At the PBEsol with a finer k-mesh on r2SCAN+rVV10 geometries level, a shorted FeCAP made of (001)-oriented Pca21 Hf0.5Zr0.5O2 and W(110) electrodes (8 cation planes thick, ordered alloy, bcc W strained to fit the film, single domain, polarization counted from cubic fluorite, with Ge in place of all the outermost cations at its top interface) (remark: not checked against measurements; an interface reacted) shows an energy difference between the polarities (polarized up minus down) of -0.09 J/m².
At the PBEsol on r2SCAN+rVV10 geometries level, a wurtzite-phase Al0.67Sc0.33N (0001) layer between two grounded Ti-terminated TiN (111) contacts (8 cation planes thick, ordered alloy with zigzag chains of the rarer cation, rock-salt TiN strained to fit the film, single domain, with 1/3 O added for each outermost cation at its top interface) (remark: not checked against measurements; the electrode is strained by up to 5.6%; an interface reacted) shows an energy difference between the polarities (polarized up minus down) of -0.42 J/m².
At the PBEsol with a finer k-mesh on r2SCAN+rVV10 geometries level, the Pt(111)/w-Al0.67Sc0.33N(0001)/Pt(111) capacitor in short circuit (8 cation planes thick, ordered alloy with zigzag chains of the rarer cation, fcc Pt strained to fit the film, single domain, with 1/3 O added for each outermost cation at its top interface) (remark: not checked against measurements; an interface reacted) shows an energy difference between the polarities (polarized up minus down) of 0.04 J/m².
At the r2SCAN+rVV10 level, a shorted ferroelectric capacitor with P4mm PbZr0.5Ti0.5O3(001) meeting the terminal Ni plane of NiAl(001) at both interfaces (16 cation planes thick, ending in (Zr,Ti)O2 below and PbO above, ordered alloy, CsCl-type NiAl strained to fit the film, abrupt single-domain model) (remark: not checked against measurements) shows an energy difference between the polarities (polarized up minus down) of -0.70 J/m².
At the RPBE on r2SCAN+rVV10 geometries level, an orthorhombic (Pca2_1) ZrO2(001) ferroelectric capacitor with Ti-terminated TiN(111) electrodes at zero bias (8 cation planes thick, rock-salt TiN strained to fit the film, abrupt single-domain model, polarization counted from cubic fluorite, with 1/2 O added and 1/2 H added for each outermost cation at its top interface) (remark: not checked against measurements) shows an energy difference between the polarities (polarized up minus down) of -0.28 J/m².
According to RPBE on r2SCAN+rVV10 geometries, an orthorhombic (Pca2_1) Hf0.5Zr0.5O2(001) ferroelectric capacitor with O-terminated RuO2(100) electrodes at zero bias (8 cation planes thick, ordered alloy, rutile RuO2 strained to fit the film, abrupt single-domain model, polarization counted from cubic fluorite, with 1/2 O added and 1/2 H added for each outermost cation at its top interface) (remark: not checked against measurements; an energy is sensitive to spin) has an energy difference between the polarities (polarized up minus down) of -0.63 J/m².